r2SCAN run on B-doped Σ5 (210)[001] symmetric tilt grain boundary in fcc Cu, at interstitial sites, 3.5 atoms nm⁻² of solute finished: d_min(B-Cu) = 2.10 angstrom, net atomic charge of the B solute from Bader analysis = -0.37 e, solute-induced expansion normal to the boundary (relative to the clean boundary) = 0.17 angstrom